Computed values

The etch step (*Si)3SiCl + Br(g) → (*Si)2SiBrCl + *Si• (Br• breaking the Si-Si back bond) on Si(111), with one Cl on each top Si atom (1.15 nm² cell) was studied in r2SCAN+rVV10, where its Si-Br distance of the newly formed bond in the product equals 2.23 angstrom.